Simulation summary

Formula, Symmetry, Method, Remark, Result
Fe2Co3Pd3, P-1, r2SCAN, doubtful: it relaxed to a cell whose proportions differ from the given one's by over 8%, computed band gap 0.00 eV
trigonal O6 Ru1 Sr1 Te1, "P312, no. 149", HSE06, -, lattice constant a 5.218 Å; lattice constant c 5.382 Å